Computed values

Pb2Se4Si (No. 14) | r²SCAN+rVV10 | net moment: 0.00 μB/atom
Gd2Sb (No. 139) | r²SCAN+rVV10 | net moment: 5.35 μB/atom